{"formula": "Th₂GaAs", "sg": "P4/mmm, tetragonal", "case": "(0 0 1) facet", "xc": "RPBE", "H adsorption energy (RPBE) [eV]": -0.41, "O adsorption energy (RPBE) [eV]": -1.98, "hydrogen adsorption energy minus oxygen adsorption energy calculated with the RPBE functional [eV]": 1.57}